DFT results

## Ba2Ca2Ag4AsP3 [Cm]
HSE06 results
remark: doubtful: it includes the strain energy of another functional's geometry
excess enthalpy over a mechanical mixture of P-3m1 BaCaAg₂As₂ and P-3m1 BaCaAg₂P₂: 2.191 meV/atom